First-principles data

Within a mean-field microkinetic model on RPBE//rev-vdW-DF2 (worse than guessing on published processes), thermal ALD of NbSi2 on Si-terminated NbSi2(10-12) using NbI5 and then SiH4 (doses: 10 Pa for 2 s then 100 Pa for 10 s, with 5 s purges) (remark: this model missed its lab check; saturation is unsure, as dense layers rebuild the surface; etching; that may be false, as this functional puts deposition too far uphill; the amount may depend on the film's assumed reach) is found to have a net per-cycle Nb growth at 400 °C of -5.0 atoms/nm² and a net per-cycle Si growth at 400 °C of -10 atoms/nm².